Computed values

Formula & Symmetry & expt. & Functional & Incompressibility [GPa] \\
\hline
Hf4Nb2CN5 & P3m1 & - & SevenNet-l3i5 (machine-learned potential) & 274 \\
delta-HfN & - & bulk modulus = 306 GPa (rock salt, from single-crystal elastic constants) & DFT (PBE) & 270 \\
W3Mo4 & C2/m & - & EAM (force field) & 295 \\
3C-SiC & F-43m & bulk modulus = 224 GPa (β (cubic)) & DFT (PBE) & 213 \\